compound  symmetry  system  functional  result
In3GaPSb3  Pmm2  +1.2% uniaxial strain along [001]  PBE  first-shell In bond distance (max.) 2.841 Å; average transverse strain -0.397 %
monoclinic ordered In₀.₆₂₅Al₀.₃₇₅P₀.₈₇₅As₀.₁₂₅  Cm  +1.5% biaxial strain in the (001) plane  PBEsol  first-shell In bond distance (max.) 2.610 Å; relative change in the (001) interplanar spacing -1.678 %